First-principles data

a 5-atom Ir cluster on bare monoclinic WO3(001) (lowest form found, unreacted with the surface) was studied in PBEsol (remark: the same calculation in r2SCAN+rVV10 missed its lab check), where its formation energy per atom relative to the bulk metal equals 2.37 eV, its average binding energy per atom of the supported cluster, free-atom reference (positive = bound) equals 6.00 eV and its energy to split into supported clusters of 3 and 2 atoms equals 3.71 eV.
the clean m-HfO2(-111) surface with an adsorbed Mg_5 cluster (lowest-energy geometry found, no chemical reaction with the support) was studied in PBEsol (remark: the same calculation in r2SCAN+rVV10 missed its lab check; a cluster changed between flat and heaped in this method), where its formation energy per atom relative to the bulk metal equals 0.52 eV, its average binding energy per atom of the supported cluster, free-atom reference (positive = bound) equals 1.19 eV and its energy to split into supported clusters of 3 and 2 atoms equals 0.82 eV.
Within r2SCAN+rVV10, a 6-atom niobium cluster adsorbed on the α-cristobalite SiO2(101) surface bearing 2.4 trimethylsiloxy and 2.4 OH groups per nm² (lowest-energy geometry found, no chemical reaction with the support) (remark: this method missed its lab check; may include a change of the surface itself; an atom lies within the surface; rests on an intact structure that is metastable against reacting with the surface) is found to have a formation energy per atom relative to the bulk metal of 2.70 eV, an average binding energy per atom of the supported cluster, free-atom reference (positive = bound) of 4.06 eV, an energy to split into supported clusters of 4 and 2 atoms of 5.10 eV and an energy to split into supported clusters of 3 and 3 atoms of 5.77 eV.
Within r2SCAN+rVV10, Pd2/Pt(111) (lowest-energy geometry found, no chemical reaction with the support) (remark: this method missed its lab check; the program warned about an electronic state; this method wrongly makes the bulk metal magnetic) is found to have a formation energy per atom relative to the bulk metal of 0.59 eV.
Within PBEsol, Ta_6 cluster supported on a MoTe2 monolayer (lowest-energy geometry found, no chemical reaction with the support) (remark: the same calculation in r2SCAN+rVV10 missed its lab check; the program warned about an electronic state) is found to have a formation energy per atom relative to the bulk metal of 2.71 eV, an average binding energy per atom of the supported cluster, free-atom reference (positive = bound) of 6.22 eV and an energy to split into supported clusters of 4 and 2 atoms of 6.20 eV.
Within r2SCAN+rVV10, a cluster of 3 Pd atoms on the bare GaAs(110) surface (lowest-energy geometry found, no chemical reaction with the support) (remark: this method missed its lab check; an atom lies within the surface; a much lower form may have been missed; rests on an intact structure that is metastable against reacting with the surface; this method wrongly makes the bulk metal magnetic; the heaped form may be barely stable, or a saddle; the flat form isn't level) is found to have a formation energy per atom relative to the bulk metal of 0.56 eV.